[r²SCAN] monoclinic MoW5Pt2 (C2/m): Mo–neighbour distance averaged over the 12 closest atoms = 2.823 Å, W–neighbour distance averaged over the 12 closest atoms = 2.829 Å